Simulation summary

Compound	Symmetry	System	Theory	Remark	Result
triclinic ordered Cd0.8Mg0.2Se0.1S0.1Te0.8	P1	at 1.5 GPa	r²SCAN	-	conduction-band effective mass 0.13 m_e
monoclinic Ca2ZnNSb	P2_1/m	-	SCAN0	-	computed minimum direct band gap 2.236 eV
Ru3Ge	P63/mmc	-	MACE-MPA-0 (machine-learned potential)	without LO-TO splitting	highest phonon wavenumber at q = 0 (without LO–TO splitting) 212 cm-1
orthorhombic ordered In0.375Ga0.625Sb0.625As0.375	Pmm2	+1% biaxial strain in the (100) plane	HSE06	-	computed minimum direct band gap 0.153 eV
monoclinic Au2MgSiS3Se	Cm	-	HSE06	-	average volume per atom 22 Å^3/atom
rhombohedral COS (carbonyl sulfide)	R3m	at 1 GPa	PET-OMat-S+D3(BJ) (machine-learned potential)	-	lowest zone-centre optic mode frequency (negative when imaginary) 136.1 cm-1
tetragonal ordered InAs0.25Sb0.75	I-42m	on the lattice of Ga4AsSb3	GW (G₀W₀@HSE06)	-	computed band gap 1.3 eV
tetragonal Ti2Fe2In	P4/mbm	-	PET-OMat-S (machine-learned potential)	-	formation enthalpy -0.1 eV per atom